{"formula": "Ca8Mg6AlCd", "sg": "Cmmm, orthorhombic", "xc": "DFT (PBEsol)", "formation energy [eV per atom]": -0.14}
{"formula": "Pb4GeTe5", "sg": "I4, tetragonal", "xc": "optB88-vdW", "remark": "doubtful: it includes the strain energy of another functional's geometry", "formation energy [eV per atom]": -0.35}
{"formula": "Ca2LuPd7P3", "sg": "I-4m2, tetragonal", "xc": "MACE-MPA-0 (machine-learned potential)", "formation energy [eV per atom]": -0.94}
{"formula": "TaZnIn2", "sg": "P4/mmm, tetragonal", "xc": "HSE06 hybrid DFT", "remark": "doubtful: it includes the strain energy of another functional's geometry", "formation energy [eV per atom]": 0.21}